ZrSn$_{3}$S$_{8}$ in R$\bar{3}$m, +3% biaxial strain in the (0001) plane; GLLB-SC; calculated band gap E$_{g}$: 1.6 eV
SnGeTe$_{2}$ in Cm; GW (G₀W₀@PBE) (remark: doubtful: the step to a band edge, which was taken from another method's bands, may not hold here); calculated band gap E$_{g}$: 0.3 eV
HfTiS4 in P-3m1; rSCAN; calculated band gap E$_{g}$: 0.5 eV
KYSn$_{2}$O$_{6}$ in I$\bar{4}$2m; LDA; calculated band gap E$_{g}$: 1.4 eV
AgI (silver monoiodide) in F$\bar{4}$3m; HSE06; calculated band gap E$_{g}$: 2.0 eV; vs experiment: band gap = 2.8 eV (zincblende)
Ge$_{2}$Bi$_{2}$Te$_{5}$ in R3m, +2.25% biaxial strain in the (0001) plane; PBE0 (remark: doubtful: the step to a band edge, which was taken from another method's bands, may not hold here); calculated band gap E$_{g}$: 0.7 eV
LiTl$_{2}$InF$_{6}$ in Fm$\bar{3}$m; PBE; calculated band gap E$_{g}$: 4.1 eV
Fe$_{4}$Co in I4/mmm; PBE; calculated band gap E$_{g}$: 0.0 eV